First-principles data

At the harmonic transition-state theory on optB88-vdW//rev-vdW-DF2 level, the reaction Ru(CH3)Cp(CO)2* + O* → Ru(cyclo[CCHCHCHCH])(CH3)(CO)2* + OH* on Ru(0001) (remark: the same calculation in rev-vdW-DF2 missed its lab check on barriers) shows a log10 k$_{fwd}$ (s⁻¹ per site, unit coverages) at 200 °C of 0.4, a log10 k$_{fwd}$ (s⁻¹ per site, unit coverages) at 300 °C of 2.6, a log10 k$_{fwd}$ (s⁻¹ per site, unit coverages) at 400 °C of 4.1 and a log10(k$_{rev}$/s⁻¹) at 300 °C, per site at unit coverages of -4.8.